First-principles data

crystal  symmetry  method  remark  energy per atom referenced to the P63mc structure [meV/atom]
3C-SiC  F-43m  r2SCAN+rVV10  doubtful: it includes the strain energy of another functional's geometry  -0.61